Calculated properties

compound & symmetry & case & method & result \\
\hline
CdZnGe2As4 & I-4 & electrons & HSE06 + SOC & Seebeck coefficient at 300 K and a carrier concentration of 1e+18 cm⁻³ -134 uV/K; Seebeck coefficient at 300 K and a carrier concentration of 1e+19 cm⁻³ -42 uV/K \\
2H-GaAs & - & electron carriers & HSE06 + SOC & (S²σ/τ)_max at T = 300 K 18 ×10¹⁰ W/(m K² s); (S²σ/τ)_max at T = 600 K 64 ×10¹⁰ W/(m K² s); (S²σ/τ)_max at T = 900 K 130 ×10¹⁰ W/(m K² s) \\
NiLi$_2$O$_3$ & C2/m & electron carriers & r2SCAN+U + SOC & Seebeck coefficient at 600 K and a carrier concentration of 1e+18 cm⁻³ -765 uV/K; Seebeck coefficient at 600 K and a carrier concentration of 1e+19 cm⁻³ -567 uV/K; Seebeck coefficient at 600 K and a carrier concentration of 1e+20 cm⁻³ -372 uV/K; Seebeck coefficient at 600 K and a carrier concentration of 1e+21 cm⁻³ -196 uV/K \\
C$_8$H$_8$Cl$_2$CoN$_4$ & I4$_1$22 & - & r2SCAN+rVV10 and HSE06 & C11 28.5 GPa; C12 8.4 GPa; C13 21.9 GPa; C33 61.2 GPa; C44 14.8 GPa; C66 10.2 GPa \\